Computed values

an N vacancy near the interface of HfO2 on GaN(0001) (1.5 Å into the GaN from interface 1, the Ga face, (0001), of GaN against HfO2, at a site bonded to 4 Ga) was studied in r2SCAN (remark: one site in one model; the defect moves or rebonds away from this site; includes a wider rearrangement of the stack; not converged with the cell's size; the same calculation in HSE06 missed its lab check), where its effective electron correlation energy, U_eff, of the defect in charge state +2 equals -0.25 eV. Within rev-vdW-DF2, the band of the rock of CH3 bonded to Si (the 3rd highest in wavenumber of 3 such; one mode per cell) at the reacting site before the step O-SiMe3* + MgCp2 → O-Mg(C5H5)* + Si(C5H5)Me3 (earlier: SiMe3(NMe2) binds at O-H and loses NMe2 as HNMe2) on OH-terminated α-cristobalite SiO2(101) with 4.9 single Si-OH groups per nm² (1.6 nm² cell) (remark: not checked against measurements; less sure, as it couples to atoms that were held) is found to have a per-cell infrared absorption intensity for light polarized normal to the surface of 0.0 km/mol. The band of the O-H stretch of hydrogen-bonded OH bonded to two Al and Hf (2 modes per cell) at the reacting site before the step O-H* + O-Hf(OH)3* → (O)2Hf(OH)2* + H2O (earlier: HfCl4 binds at O-H and loses Cl as HCl, then H2O replaces the grafted group's Cl with OH, releasing HCl (three times)) on hydroxylated α-Al2O3(0001), with 15.3 bridging OH per nm² (1.4 nm² cell) was studied in r²SCAN+rVV10, where its average length of the stretching bonds equals 0.982 angstrom, its Cartesian interatomic force constant along the bond equals 40.2 eV/Å² and its hydrogen-to-oxygen distance in the hydrogen bond equals 2.03 angstrom. Within RPBE + transition-state theory with a kT/h prefactor, V_O near the a-SiO2/β-Ga2O3(-201) interface (5.1 Å into the amorphous SiO2 from interface 1, total charge 0, reaction: Si-Si + H2 → Si-H + H-Si) (remark: one path at one site in one model; the reactants have a lower arrangement; not checked against measurements) is found to have a log10 of the ZPE-corrected forward rate constant in s⁻¹ at 125 °C of -7.4 and a log10 of the ZPE-corrected forward rate constant in s⁻¹ at 400 °C of 1.2. Within PBEsol ΔSCF on r²SCAN geometries, Sb on Al's site in rhombohedral LaAlO3 (space group R-3c) (charge 0, atom: O with 1 Al at 1.80 Å, 1 Sb at 2.18 Å and 4 La at 2.37 to 3.22 Å, 2.2 Å from the defect) (remark: such values missed their lab check) is found to have an O 1s core-level shift relative to the perfect crystal of -0.66 eV. The recoil ejection of Ga from the surface of bare (10-10)-oriented GaN surface (kick along the outward normal to the Ga atom, which has 3 Ga-N bonds to the surface and lies 0.26 Å below the highest atom, 0.99 nm² cell at 0 K, one trajectory after a recoil of 10.3 eV) was studied in r²SCAN molecular dynamics, where its m(Ga) within the atomic spheres at t = 98.93 fs equals 0.02 μB, its m(Ga) within the atomic spheres at t = 121.38 fs equals 0.05 μB and its m(Ga) within the atomic spheres at t = 146.64 fs equals 0.12 μB. Within r2SCAN, Sn interstitial in a-SiBCN with 8% H (charge +2, mean over cells' lowest sites) (remark: this method missed its lab check; the glass is a bond-switching model; the guest binds to a flaw of the glass in some cells) is found to have a d_min(Sn–X), X = any neighbouring atom of 2.20 angstrom. La at the Dy position in C-type dysprosia (on the 8a site with 6 O neighbours at a mean 2.28 Å, with the pure elements as reservoirs) was studied in rev-vdW-DF2 with HSE06 band edges (remark: the guest's 4f shell is frozen; not checked against measurements), where its defect formation energy with E_F halfway between the VBM and CBM equals 0.42 eV. Within r²SCAN-D4/SMD//B3LYP-D4, the aqueous cleavage of the Si-O bond of Si(OH)3-OB(OH)3⁻ (a cluster model of borosilicate glass) by water (helped by NH3) (3 further explicit waters, etchant at 1 mol/L, an alternative to the lowest path found, associative path) (remark: this method missed its lab check) is found to have a Δ‡G at 25 °C (greatest increase from the reactants or any preceding local minimum) of 59.4 kJ/mol. C on O's site next to a vacancy of O in beta-Ga2O3 (space group C2/m) (on the O site with 3 Ga neighbours at a mean 1.91 Å and the O site with 4 Ga neighbours at a mean 2.01 Å, net spin 0 μB at charge 0 and 1 μB at charge -1) was studied in HISS (remark: one charge is never the lowest (negative U)), where its generalised configuration coordinate offset ΔQ between the 0 and -1 charge states equals 8.85 amu^½ Å and its maximum ionic displacement between the 0 and -1 charge states equals 1.00 angstrom. Within binary-encounter-Bethe (BEB) theory on G0W0 levels//ωB97X-D3(BJ), gaseous BClBr (name: bromochloroboron) (remark: this method missed its lab check) is found to have a maximum total electron-impact ionization cross section of 9.37 Å². The reaction O-H* + HfCl4 → O-HfCl3* + HCl (first ligand exchange) on hydroxylated monoclinic HfO2(-111), with 2.3 terminal OH, 2.3 bridging OH and 2.3 H2O per nm² (1.31 nm² cell) was studied in RPBE//r²SCAN+rVV10 (remark: r2SCAN+rVV10 missed its lab check on barriers; a higher saddle may lie on the way; other bonds change too; the path ends above the lowest product, and the step's own rise may be far lower; the products lie above the transition state; the saddle covers only part of the step; the saddle may be that of another motion), where its overall activation energy (maximum energy increase from any state to any later state, including desorption) equals 1.17 eV. An ordered monolayer of the phosphonic acid C6H7O3P (R-PO(OH)2 → RPO3H* + ½ H2, R = phenyl) on bare Ni(111) surface (4.81 molecules per nm², 2 per cell) was studied in rev-vdW-DF2 (remark: this kind of calculation missed its lab check), where its SAM thickness (uncoated surface's top atom to molecules' top atom, H atoms excluded) equals 6.9 angstrom. Within LC-ωPBE-D3(BJ)/SMD//B3LYP-D4 with no outer waters, the aqueous equilibrium [MoO2(C6H4O2)(OH)(H2O)]⁻ + C6H6O2 ⇌ [MoO2(C6H4O2)(C6H5O2)(H2O)]⁻ + H2O (ligand, in any protonation state: catecholate) (remark: not checked against measurements, and ωB97M-V/SMD's mean absolute error on binding constants is 9.3 log units) is found to have a log10 equilibrium constant (25 °C) of 0.4. tetragonal (P42/nmc) ZrO2 with Mg on 6.25% of the cation sites and compensating vacancies on 3.12% of the O sites (clamped to the polar phase's (001) plane at 0% biaxial strain, in its own lowest orientation, one quasi-random Zr30Mg2O62 cell) was studied in r²SCAN+rVV10 (remark: this method missed its lab check; the polar phase is strongly distorted), where its total energy relative to the ferroelectric orthorhombic (Pca2_1) film equals -7.7 meV per formula unit. Interstitial Ru in MgAl2O4 spinel (space group Fd-3m) was studied in DD-RSH-CAM (remark: a lower state may be missing; the guest may have taken a host atom's site; less sure for a partly filled d or f shell; the host's gap may be too wide; this method missed its lab check), where its E(+4/+3) - E_VBM equals 2.65 eV and its E_CBM - E(+4/+3) equals 6.58 eV. Within r²SCAN ΔSCF on r²SCAN+rVV10 geometries, a surface Mo atom (bonded to O and 10 Mo, and to F and Cl of the adsorbate; 1.1 Å below the adsorbate-free surface's top heavy atom; one of 2 alike) beside reacted ClF3 (split into Cl (on Mo) and 3 × F (on Mo)) on p(2×1)-O/Mo(110) (0.5 ML, threefold hollow) (coverage 0.89 per nm²) (remark: its lab check passed, but had no case like this; other products may be lower) is found to have a Mo 3d5/2 BE (vs. E_F, one-point calibration to experiment) of 228.35 eV, a ΔBE(Mo 3d5/2) vs. the substrate peak of 0.45 eV, an initial-state contribution to the Mo 3d5/2 core-level shift relative to the substrate peak of 0.57 eV and a final-state contribution to the Mo 3d5/2 core-level shift relative to the substrate peak of -0.12 eV. An O atom (bonded to 3 In and 1 Zn; 3.39 Å from the defect) at interstitial H (charge -1; as a hydroxyl; nearest metals In at 2.5 Å, In at 2.7 Å, In at 2.8 Å, In at 2.8 Å and In at 3.1 Å) in non-crystalline In-Zn oxide of metal composition In:Zn = 1:1 was studied in r2SCAN (remark: not checked against measurements; a learned potential made the glass; it may ionize in a larger cell; metals trap two of the electrons, and in HSE06 such forms are almost never as stable as charge +1; without the cell's charged background, about 0.2 eV higher per unit of positive charge; with the core hole its sign may differ), where its O 1s BE shift (initial state only) vs. mean O BE of the defect-free film equals 0.31 eV and its O 1s binding energy shift in the initial-state approximation, relative to the same atom without the defect equals -0.17 eV. Within PBE0-D3(BJ) on r²SCAN+rVV10 geometries, the reaction Si-CH3 + HBr → Si-Br + CH4 of one molecule with one Si-CH3 bond in amorphous organosilicate dielectric (SiCOH) averaging 0.33 methyl groups per silicon atom (simulated as Si30C10O55H30) (at one 1.84 Å bond picked for a low product, with the attacked Si bonded to 3 O and 1 C, and the leaving C to 3 H and 1 Si at angles of 111°, 111° and 111° to the bond) (remark: barely checked against measurements; the glass is a bond-switching model; probably about 0.2 eV too low, to judge by coupled cluster on molecules) is found to have a transition state energy E_TS (referenced to the free gas and pristine glass) of 1.70 eV and an E_a (from the molecule's lowest state next to the bond) of 2.18 eV. the reaction Co(tmeda)Cl2* → Co(CH3N(CH3)CH2CHN(CH3)CH3)Cl2* + H* on Si-terminated CoSi2(111) precovered with 5.4 CH3 per nm² (1.49 nm² cell, tmeda: tetramethylethylenediamine) was studied in harmonic transition-state theory on r²SCAN+rVV10//rev-vdW-DF2 (remark: the same calculation in rev-vdW-DF2 missed its lab check on clean surfaces' barriers; the surface itself rearranges; only an estimate, as no saddle converged; may be too fast, as any rise to the separated fragments isn't counted), where its log10 of the forward rate constant in s⁻¹ at 200 °C equals -2.8, its log10 of the forward rate constant in s⁻¹ at 300 °C equals -0.2 and its log10 of the forward rate constant in s⁻¹ at 400 °C equals 1.7. a single interstitial Mg atom in a-W64B20N16 (relaxed from the largest voids, mean over sites) was studied in r2SCAN (remark: a learned potential made the glass), where its net Bader charge on Mg at the saddle point of the lowest-barrier jump equals 1.62 e, its volume enclosed by the zero-flux surfaces around Mg at the lowest-barrier hop's saddle point equals 4.7 Å³, its on-site magnetic moment of magnesium at the saddle point of the lowest-activation-energy hop equals 0 μB and its d_NN(Mg) at the saddle point of the lowest-barrier hop equals 2.01 angstrom. the reaction CH2CHCC* → CHCHCC* + H* on Si/Ti-terminated Ti5Si3(0001) was studied in optB88-vdW//rev-vdW-DF2 (remark: not checked against measurements; the program warned about an electronic state), where its ΔE of reaction with adsorbates at infinite separation equals -0.74 eV. B on Al's site next to a vacancy of Al in wurtzite AlN (space group P63mc) (charge 0, C1 symmetry, atom: the defect's B, with 4 N as neighbours) was studied in r2SCAN (remark: the ground state's spin is unsure), where its largest principal self-force constant with all other atoms frozen equals 20.1 eV/Å², its on-site force constant along the intermediate principal axis (all other atoms fixed) equals 16.0 eV/Å² and its on-site IFC (softest axis, other atoms fixed) equals 12.9 eV/Å². Within DD-r²SCAN, the Be-As pair (Be_C–As_C) in cubic diamond (carbon) (in its lowest form at each charge) is found to have a P_min (q = 0), lowest principal value of the elastic dipole tensor P_ij (P > 0 for expansion) of 22.8 eV, a second-largest principal component of the elastic dipole tensor for charge state 0 (positive if the defect expands the lattice) of 45.0 eV and a largest principal value of the elastic dipole tensor in charge state 0 (positive for lattice expansion) of 45.0 eV.